Calculated properties

Calculations on YNiSn3 (space group Pbcm, No. 57) with r2SCAN yield a 4d-projected electron count per Y site in the occupied bands of 2.2, a normalized first moment of the occupied Y 4d projected density of states about EF of -2.11 eV, a 3d-projected electron count per Ni site in the occupied bands of 8.9, a normalized first moment of the occupied Ni 3d projected density of states about EF of -2.02 eV, a 5s-projected electron count per Sn site in the occupied bands of 1.5 and a normalized first moment of the occupied Sn 5s projected density of states about EF of -7.25 eV.
Calculations on BaLaRh2N2 (space group P-4m2, No. 115) with r2SCAN yield a 4d-projected electron count per Rh site in the occupied bands of 7.9, a normalized first moment of the occupied Rh 4d projected density of states about EF of -2.43 eV, a 2p-projected electron count per N site in the occupied bands of 4.0 and a normalized first moment of the occupied N 2p projected density of states about EF of -4.18 eV.
Calculations on Ca8IrSn2 (space group C2/m, No. 12) with r2SCAN yield a 5d-projected electron count per Ir site in the occupied bands of 8.8, a normalized first moment of the occupied Ir 5d projected density of states about EF of -1.82 eV, a 5s-projected electron count per Sn site in the occupied bands of 1.7, a normalized first moment of the occupied Sn 5s projected density of states about EF of -7.20 eV, a 5p-projected electron count per Sn site in the occupied bands of 4.5 and a normalized first moment of the occupied Sn 5p projected density of states about EF of -1.76 eV.
Calculations on Hf4Ni3As8 (space group P-4m2, No. 115) with r2SCAN yield a 4p-projected electron count per As site in the occupied bands of 3.6 and a normalized first moment of the occupied As 4p projected density of states about EF of -4.33 eV.
Calculations on Pu5Os3 (space group I4/mcm, No. 140) with r2SCAN yield a 6d-projected electron count per Pu site in the occupied bands of 2.3, a normalized first moment of the occupied Pu 6d projected density of states about EF of -2.55 eV, a 5f-projected electron count per Pu site in the occupied bands of 5.3, a normalized first moment of the occupied Pu 5f projected density of states about EF of -1.16 eV, a 5d-projected electron count per Os site in the occupied bands of 6.8 and a normalized first moment of the occupied Os 5d projected density of states about EF of -2.39 eV.
With r2SCAN, we obtain for ZrTi4Cu (space group P4/mmm) a 4d-projected electron count per Zr site in the occupied bands of 3.3, a normalized first moment of the occupied Zr 4d projected density of states about EF of -1.43 eV, a 3d-projected electron count per Ti site in the occupied bands of 2.9, a normalized first moment of the occupied Ti 3d projected density of states about EF of -1.32 eV, a 3d-projected electron count per Cu site in the occupied bands of 9.7 and a normalized first moment of the occupied Cu 3d projected density of states about EF of -3.58 eV.
Calculations on FeBON (space group P4/nmm, No. 129) with r2SCAN yield a 2p-projected electron count per N site in the occupied bands of 4.3 and a normalized first moment of the occupied N 2p projected density of states about EF of -6.65 eV.
With r2SCAN, we obtain for Li3PaGe2Se6 (space group C2/m, No. 12) a 4p-projected electron count per Se site in the occupied bands of 4.6 and a centre of gravity of the occupied Se 4p states with respect to the top of the valence band of -2.45 eV.
With r2SCAN, we obtain for Nb4GaGeC2 (space group P-6m2, No. 187) a 4s-projected electron count per Ge site in the occupied bands of 1.3, a normalized first moment of the occupied Ge 4s projected density of states about EF of -9.07 eV, a 4p-projected electron count per Ge site in the occupied bands of 2.7, a normalized first moment of the occupied Ge 4p projected density of states about EF of -3.32 eV, a 2p-projected electron count per C site in the occupied bands of 3.1 and a normalized first moment of the occupied C 2p projected density of states about EF of -4.70 eV.
Calculations on C17H13N3O6 (space group P-1, No. 2) with r2SCAN+rVV10 yield a 2p-projected electron count per C site in the occupied bands of 2.8, a centre of gravity of the occupied C 2p states with respect to the top of the valence band of -4.80 eV, a 1s-projected electron count per H site in the occupied bands of 0.7, a centre of gravity of the occupied H 1s states with respect to the top of the valence band of -5.62 eV, a 2p-projected electron count per O site in the occupied bands of 4.3 and a centre of gravity of the occupied O 2p states with respect to the top of the valence band of -4.05 eV.
With r2SCAN+rVV10, we obtain for RbReO2F4 (space group P-42_1m, No. 113) a 2p-projected electron count per F site in the occupied bands of 5.6 and a centre of gravity of the occupied F 2p states with respect to the top of the valence band of -2.33 eV.
With r2SCAN+rVV10, we obtain for Y8Ga3Te4Se (space group R-3m, No. 166) a 4d-projected electron count per Y site in the occupied bands of 2.0, a normalized first moment of the occupied Y 4d projected density of states about EF of -2.48 eV, a 4s-projected electron count per Ga site in the occupied bands of 1.2, a normalized first moment of the occupied Ga 4s projected density of states about EF of -5.92 eV, a 4p-projected electron count per Ga site in the occupied bands of 2.5 and a normalized first moment of the occupied Ga 4p projected density of states about EF of -1.05 eV.